Calculated properties

gas-phase electron–ZrHCl collision process yielding the ZrCl⁺ fragment ion, a neutral H atom and 2 free electrons
functional: PBE0-D3(BJ)//ωB97X-D3(BJ)
remark: not checked against measurements
minimum energy thermochemically required for the reaction at 0 K: 9.58 eV